First-principles data

* calcium aluminum silicide (Ca2Al3Si) in P6/mmm, (20-21)-oriented surface: r2SCAN meta-GGA E_vac − E_F 3.93 eV
* platinum silicide (Pt6Si5) in P2_1/m, (1 0 3)-oriented surface: r2SCAN meta-GGA E_vac − E_F 4.85 eV
* SmNbN2 in Pnma, (102) surface: r2SCAN meta-GGA E_vac − E_F 2.21 eV
* full-Heusler ScCo2Ge (3 3 1) surface: r2SCAN meta-GGA E_vac − E_F 3.57 eV
* barium tantalum oxide (Ba2TaO4) in I4/mmm, (0 0 1)-oriented surface: r2SCAN meta-GGA E_vac − E_F 2.63 eV
* Sr-Mg compound Sr2Mg17 in R-3m, (10-11)-oriented surface: r²SCAN+rVV10 E_vac − E_F 3.43 eV
* NdCoAsH in P4/nmm, (001) surface: r2SCAN meta-GGA E_vac − E_F 3.74 eV
* protactinium palladium phosphide (Pa3Pd7P4) in C2/m, (1 0 -1)-oriented surface: r2SCAN meta-GGA E_vac − E_F 4.30 eV
* aluminum hafnium nitride (AlHf3N2) in P6_3/mmc, (10-10)-oriented surface: r2SCAN meta-GGA E_vac − E_F 3.41 eV
* W (3 2 1) surface in Pm-3n: r2SCAN meta-GGA E_vac − E_F 4.36 eV; vs measured: W (phase not stated): work function = 4.5 eV ((321) face, 78 K, field emission)
* CaGdMg2 in Fm-3m, (110) surface: r²SCAN+rVV10 E_vac − E_F 3.41 eV
* Er-Ag-Sn compound ErAgSn2 in P4/mmm, (2 1 2)-oriented surface: r²SCAN+rVV10 E_vac − E_F 4.05 eV
* Zr5ZnSb3 in P63/mcm, (21-30) surface: r2SCAN meta-GGA E_vac − E_F 3.92 eV
* La2GeS (1 0 0) surface in I4_1/amd: r2SCAN meta-GGA E_vac − E_F 3.22 eV
* Nb-W compound Nb5W4 in I4/mmm, (3 0 1)-oriented surface: r2SCAN meta-GGA E_vac − E_F 4.61 eV
* Hf-Ni-Al compound HfNi2Al5 in I4/mmm, (1 0 1)-oriented surface, ISPIN = 1: r2SCAN meta-GGA E_vac − E_F 4.50 eV